1. Si0.5Ge0.5(001)/SiO2 heterostructure with the Si0.5Ge0.5 epitaxially strained to Si, O atom (bonded to 2 Si at 1.64 to 1.65 Å with an angle of 142°; 0.4 Å into the Si0.5Ge0.5 from the interface) in a stack: HSE06 ΔSCF (remark: atoms' shifts narrowly missed their lab check; one small model of the interface; the alloy is an ordered stand-in; includes this model's interface dipole) O 1s chemical shift from the average binding energy in the bulk-like region of the amorphous SiO2 -1.39 eV
2. gas-phase dissociative ionization e⁻ + InH2(iPr) → InH(iPr) + H⁺ + 2 e⁻: ωB97M-V//ωB97X-D3(BJ) (remark: not checked against measurements) reaction threshold energy from thermochemistry at 0 K 16.45 eV
3. gaseous pentaethoxoniobium (Nb(OEt)5), C atom (bonded to 2 H, O and C; one of 5 alike), gas phase, single molecule: RPBE ΔSCF on r²SCAN+rVV10 geometries (remark: its lab check passed, but lacked some of these elements) carbon 1s ionisation energy referred to the vacuum level and calibrated against one measured line 291.51 eV, shift in C 1s core ionisation energy relative to carbon attached to 4 H in CH4 gas 0.67 eV
4. perovskite-phase CaTiO3 with Zr occupying 6 of the Ti sites in 8 formula units, one quasi-random atomic arrangement, lattice vectors frozen at their stress-free values, symmetry P21, pseudo-cubic axes a, b, c from shortest to longest, one domain at 0 K: DFT-LDA (remark: the same calculation in r2SCAN+rVV10 missed its lab check; the cell is polar, so this may be a frozen ferroelectric's response; r2SCAN+rVV10 overestimates undoped CaTiO3's permittivity) mean zero-frequency dielectric permittivity ε(0) 39.9, zero-frequency relative permittivity along a 36.3, total (electronic + ionic) dielectric constant along b 39.5, static dielectric constant along c 44.0
5. a-SiO2 with a surface OH coverage of 4.1 per nm², reaction [C2H5O]* + MoO2Cl2 → Cl* + [C2H5O]MoO2Cl at a full inhibitor layer of ethanol (bound by EtOH + OH* → C2H5O* + H2O; 3.4 per nm²), less one molecule per cell,, 1.45 nm² surface unit cell, gas-phase pressure of 10 Pa: transition-state theory on optB88-vdW//r²SCAN+rVV10 (remark: not checked against measurements; one patch of a glass that a learned potential made; the slab has a lower form; with estimated vibrations) log10(net TOF / s⁻¹) at 250 °C, without competing reactions -5.2, log10(net TOF / s⁻¹) at 400 °C, without competing reactions -4.1, log10(net TOF / s⁻¹) at 550 °C, without competing reactions -3.4
6. the Nb adatom on Al/Nb-terminated D022 Al3Nb(112), ideal cut: RPBE + transition-state theory with r²SCAN vibrations (remark: the same calculation in r2SCAN missed its lab check on pure metals' adatoms; its lowest form is Nb on Al's site plus Al adatom; a lower path may exist; uses lower magnetic states in which it wasn't relaxed) log10 D of the defect itself, not weighted by its concentration, in cm²/s at 300 °C along [11-1] -14.6, decimal logarithm of the thickness-weighted surface mass diffusivity δD in cm³/s at 100 °C, [11-1] direction, in the stoichiometric crystal -54.7, decimal logarithm of the thickness-weighted surface mass diffusivity δD in cm³/s at 300 °C, [11-1] direction, in the stoichiometric crystal -38.8, decimal logarithm of the thickness-weighted surface mass diffusivity δD in cm³/s at 400 °C, [11-1] direction, in the stoichiometric crystal -34.3
7. the gas-phase abstraction TaBr5 + CH3 → TaBr4 + CH3Br: transition-state theory with Eckart tunneling on ωB97M-V//ωB97X-D3(BJ) (remark: not checked against measurements; strong spin-orbit coupling is left out) common logarithm of the limiting high-pressure reaction probability per collision at 100 °C -7.3, common logarithm of the limiting high-pressure reaction probability per collision at 200 °C -6.5, common logarithm of the limiting high-pressure reaction probability per collision at 300 °C -6.0, common logarithm of the limiting high-pressure reaction probability per collision at 400 °C -5.6
8. diamond-cubic germanium (space group No. 227), O at an interstitial site, at the measured lattice, charge 0, atom: Ge with 1 O at 1.79 Å and 3 Ge at 2.42 to 2.43 Å, 1.8 Å from the defect: r²SCAN ΔSCF (remark: such values missed their lab check; one k-point can split like atoms by about 0.3 eV; r2SCAN's shift here is over 25% off that measured for like bonds) Ge 2p initial-state CLS vs. defect-free bulk -0.05 eV, ΔE_B(Ge 2p) due to final-state effects (vs. the pristine host) 0.25 eV
9. clean Mo(110), Mo(CO)6 adsorbed on a full inhibitor layer of methanesulfonic acid (bound by MeSO3H → CH3SO3* + ½ H2; 5.9 per nm²), less one molecule per cell,, 1.54 nm² surface unit cell, gas-phase pressure of 10 Pa: transition-state theory on rev-vdW-DF2//r²SCAN+rVV10 (remark: not checked against measurements; the reference layer relaxed to a lower form; with estimated vibrations) base-10 logarithm of the equilibrium fractional coverage of the intact adsorbate at 250 °C, without reactions -9.6
10. gaseous In(Me-amd), Me-amd: N,N'-dimethylacetamidinato: ωB97M-V//PBE0-D3(BJ) ground-state spin multiplicity, M = 2S + 1 1
11. aqueous-phase hydrolysis of the Si-O linkage by H3O⁺ in the Si(CH3)3-OSiH3 cluster representing a low-κ organosilicate dielectric, direct mechanism with no adduct intermediate, 3 additional explicit waters, etchant concentration 1 mol/L: DLPNO-CCSD(T)/CBS//B3LYP-D4 plus ωB97M-V/SMD solvation (remark: this method missed its lab check; the change with temperature is unreliable; probably too high, as the hydronium must stay beside the bond) log₁₀(k_TST/s⁻¹) per bond (80 °C, [etchant] = 1 M) -3.2, log₁₀(k_TST/s⁻¹) per bond (160 °C, [etchant] = 1 M) -1.6
12. N on O's site in amorphous Ga-Zn oxide (Ga:Zn = 1:1), at an O site originally bonded to Ga at 1.89 Å, Zn at 1.94 Å, Zn at 1.97 Å, Zn at 2.05 Å: HSE06 (relaxed in HSE06) (remark: a learned potential made the glass; not checked against measurements, and a related check on crystals missed; one site in one model) effective U of the defect -0.24 eV
13. Si(001)-(2×1)-H surface with the in-plane lattice strained +3.0% from its unstrained value, reaction GeH4(g) + H* → GeH3* + H2(g) (exchange with a surface group; the two bonds swap partners) at a surface Si atom, 2.51 nm² supercell: HSE06-D3(BJ)//r²SCAN+rVV10 (remark: not checked against measurements) E_ads before reaction (negative = bound) -0.32 eV, reaction energy from separated reactants to separated products -0.37 eV, E_rxn with the gaseous product still adsorbed, relative to the separated reactants -0.39 eV, desorption energy of the gaseous product 0.03 eV
14. 3C-metallic silver, Pt at a substitutional site: r2SCAN meta-GGA (remark: the same calculation in PBEsol missed its lab check) elastic dipole P, with P_ij = P δ_ij (positive for expansion of the host) -2.0 eV
15. Mn at the Cu/SiO2 coincidence phase boundary, (111) plane of Cu against the O-terminated (0001) plane of α-quartz SiO2, on the highest-compression Cu site, 1 solute per 0.66 nm², 4:1 surface-cell ratio, 0° in-plane rotation, SiO2 under 2.8% and 2.8% strain: r2SCAN meta-GGA (remark: not checked against measurements; an idealized interface, with no sites tried inside the SiO2) dopant or impurity segregation energy, bulk Cu substitutional site as zero (negative if trapped) -0.04 eV
16. gaseous RuCpMe(CO)2: PBE0-D3(BJ) r_min(Ru–C), centre to ligand 1.852 angstrom, maximum Ru-C distance between the central atom and its ligands 2.269 angstrom, q_IAO of the central Ru 0.65 e, Bader partial charge on the Ru centre 0.78 e